With DFT (r2SCAN), we obtain for Al₁₀Si₂O₁₉ (Pm) a nearest-neighbour bond length d(Si–O) of 1.56 Å and a nearest-neighbour bond length d(Al–O) of 1.70 Å. With r2SCAN+rVV10, we obtain for Bi₂InS₄Cl (C2/m) a nearest-neighbour bond length d(In–S) of 2.59 Å, a nearest-neighbour bond length d(Bi–S) of 2.68 Å and a nearest-neighbour bond length d(Bi–Cl) of 3.12 Å. Calculations on Sr2ZrGeO6 (Fm-3m) with DFT (r2SCAN) yield a nearest-neighbour bond length d(Ge–O) of 1.89 Å, a nearest-neighbour bond length d(Zr–O) of 2.07 Å and a nearest-neighbour bond length d(Sr–O) of 2.80 Å. Calculations on Ba6N2Te3 (R-3c) with r2SCAN+rVV10 yield a nearest-neighbour bond length d(Ba–N) of 2.71 Å and a nearest-neighbour bond length d(Ba–Te) of 3.58 Å.